DFT results

LuBiO3 (Pnma, no. 62) was studied in HISS+SOC (remark: doubtful), where its CBM effective mass equals 0.92 m₀.
Within hybrid DFT (HSE06), Al3GaP2As2 (P-1, no. 2) is found to have a CBM effective mass of 0.26 m₀.
Zn3STe2 (Imm2, no. 44) was studied in BEEF-vdW, where its CBM effective mass equals 0.11 m₀.
Within DFT-PBEsol, a sheet of Sn3Ge3S4Se8 is found to have a CBM effective mass of 0.37 m₀.